DFT results

DFT (LDA) predicts that W3GeSi5 (space group #42) has a N(E) within ~0.2 eV of EF of 0.109 states/eV per atom.

LDA (VWN) predicts that NiAs-type VP has a N(E) within ~0.2 eV of EF of 0.656 states/eV per atom and a Fermi-surface average of vF of 2.351 10⁵ m/s.

DFT (PBEsol) predicts that an In2PAs(11-20) slab (space group #166) (7.8 Å thin film) (remark: doubtful: the k-mesh, or the interpolation on it, may be too coarse) has a N(E) within ~0.2 eV of EF of 0.452 states/eV per atom.

DFT (LDA) predicts that NiCuAl2 (space group #123) has a N(E) within ~0.2 eV of EF of 0.222 states/eV per atom.

DFT (PBEsol) predicts that MgCuSe2 (space group #31) has a N(E) within ~0.2 eV of EF of 0.634 states/eV per atom.

DFT (PBE) predicts that a Hf2Ti3N5(001) slab (space group #71) (22.9 Å thin film) has a N(E) within ~0.2 eV of EF of 0.457 states/eV per atom.

DFT (LDA) predicts that the (010) surface of TiRuO4 (space group Cmmm) (10.0 Å film) has a N(E) within ~0.2 eV of EF of 0.637 states/eV per atom, an electron spin polarization in an energy window around EF of -9.37 % and a largest on-site spin moment of 0.575 μB.

DFT (LDA) predicts that a CoNiSi2As2(11-20) slab (space group #160) (6.1 Å thin film) has a N(E) within ~0.2 eV of EF of 0.590 states/eV per atom.

DFT (PBEsol) gives HfTaNbC3 (space group #107) a N(E) within ~0.2 eV of EF of 0.308 states/eV per atom, a GH of 217.9 GPa, a Young's modulus (Voigt–Reuss–Hill average) of 527.7 GPa, an elastic constant C11 of 573.8 GPa, an elastic constant C12 of 215.1 GPa and an elastic constant C13 of 119.7 GPa.

DFT (PBEsol) gives Fe2O3 (space group #167) a N(E) within ~0.2 eV of EF of 0.793 states/eV per atom, an electron spin polarization in an energy window around EF of -98.24 % and a largest on-site spin moment of 0.864 μB. In experiments on Fe2O3 (α, corundum, R-3c), the ordered moment is 5 μB (for Fe).

DFT (PBEsol) predicts that a Co3Au(111) slab (space group #221) (6.3 Å thin film) has a N(E) within ~0.2 eV of EF of 0.872 states/eV per atom and a largest on-site spin moment of 1.764 μB.

DFT (LDA) predicts that the (110) surface of HfW (space group Pm-3m) (9.3 Å film) has a N(E) within ~0.2 eV of EF of 1.353 states/eV per atom.

DFT (PBE) gives a (10-10) film of Ta2WN3 (about 9 Å thick (on the ordered crystal's own axes), with P for the outermost N) a N(E) within ~0.2 eV of EF of 0.553 states/eV per atom.

DFT (LDA) predicts that the (0001) surface of C40 TaSi2 (space group P6422) (10.9 Å film) has a N(E) within ~0.2 eV of EF of 0.714 states/eV per atom.

PBE+D3(BJ) predicts that SnPtS2Se2 (space group #12) (remark: doubtful) has a N(E) within ~0.2 eV of EF of 0.056 states/eV per atom.

DFT (r2SCAN) gives the (0001) surface of hcp Fe (space group P63/mmc) (3.8 Å film) (remark: doubtful) a N(E) within ~0.2 eV of EF of 1.824 states/eV per atom.